crystal & system & functional & remark & result \\
\hline
W (110), bare & reaction [C2H3O2]* + Hf(MeCp)2Me2 → Me* + [C2H3O2]Hf(MeCp)2Me* (Hf(MeCp)2Me2 = dimethylbis(methylcyclopentadienyl)hafnium) at a full inhibitor layer of acetic acid (bound by AcOH → C2H3O2* + ½ H2; 7.4 per nm²), 1.48 nm² surface unit cell & rev-vdW-DF2//r2SCAN+rVV10 & not checked against measurements; from a constrained structure, not a true saddle; its electronic state is in doubt & activation barrier from the adsorbed state 7.25 eV \\
a-HfO$_2$:OH (6.7 per nm²) with O-Ru(cymene)(chd·H)* from the O-H* + Ru(cymene)(chd) step & reaction Ru(cymene)(chd·H)* + H2 → Ru(chd·H)(H2)* + cymene (with the co-reactant's H-H bond parted), 1.19 nm² surface unit cell & optB88-vdW//r2SCAN+rVV10 & not checked against measurements; a lower path may exist; a structure isn't fully relaxed; crowded by its periodic images; one patch of a glass that a learned potential made; the saddle may be that of another motion & activation barrier from the adsorbed state 1.37 eV; saddle-point energy relative to the isolated reactants 1.22 eV \\
Cu (111), bare & reaction [C6H12BO2]* + HfCl4 → Cl* + [C6H12BO2]HfCl3* at a full inhibitor layer of pinacolborane (bound by HBpin → BC6H12O2* + ½ H2; 2.7 per nm²), 1.48 nm² surface unit cell & r2SCAN+rVV10 & - & atoms-in-molecules (AIM) charge of the reacting Cu atom at the transition state 0.12 e; atoms-in-molecules (AIM) charge of the reacting O atom at the transition state -1.34 e; atoms-in-molecules (AIM) charge of the reacting Hf atom at the transition state 2.32 e; atoms-in-molecules (AIM) charge of the reacting Cl atom at the transition state -0.62 e \\
bare TiN(100) & reaction [C2H3O2]* + RuCpEt(CO)2 → [C2H3O2]Ru(C5H5)Et(CO)* + CO (RuCpEt(CO)2 = dicarbonyl(cyclopentadienyl)(ethyl)ruthenium) at a full inhibitor layer of acetic acid (bound by AcOH → C2H3O2* + ½ H2; 5.6 per nm²), 1.78 nm² cell, gas at 10 Pa & transition-state theory on optB88-vdW//r2SCAN+rVV10 & not checked against measurements; from a constrained structure, not a true saddle; with estimated vibrations & decadic logarithm of the rate coefficient in s⁻¹ for reaction out of the adsorbed state at 250 °C -36.7 \\
dried amorphous SiO$_2$ surface exposing strained Si sites (free OH density 1.4 nm⁻²) & reaction [C2H6N]* + Ru(EtCp)2 → EtCp* + [C2H6N]Ru(EtCp) (Ru(EtCp)2 = bis(ethylcyclopentadienyl)ruthenium) at a full inhibitor layer of (dimethylamino)trimethylsilane (bound by SiMe3(NMe2) → SiC3H9* + C2H6N*; 0.7 per nm²), 1.45 nm² surface unit cell & ωB97M-V//r2SCAN+rVV10 & not checked against measurements; one patch of a glass that a learned potential made; the slab has a lower form & reaction energy to the adsorbed products, relative to the separated reactants 2.22 eV; ΔE$_r$ for non-interacting reactants going to non-interacting products 3.30 eV \\
bare Ru(0001) & reaction Ru(acac)3 → Ru(acac)2* + acac* (Ru(acac)3 = tris(acetylacetonato)ruthenium) at a full inhibitor layer of bis(dimethylamino)dimethylsilane (bound by SiMe2(NMe2)2 → SiC6H17N2* + ½ H2; 1.9 per nm²), less one molecule per cell,, 1.57 nm² cell, gas at 10 Pa & transition-state theory on r2SCAN+rVV10 & not checked against measurements; from a constrained structure, not a true saddle; the top may be a constrained point on the way into the layer; with estimated vibrations & log10 A (s⁻¹), reaction from the adsorbed state, 250 °C 8.6; decadic logarithm of the rate coefficient in s⁻¹ for reaction out of the adsorbed state at 250 °C -1.0 \\